Simulation summary

NiW2O7 in #52 by r²SCAN+U+rVV10 (remark: the magnetic order is undecided) → net moment 0.00 μB/atom
Fe2PdAg in I4/mmm by r2SCAN → net moment 1.63 μB/atom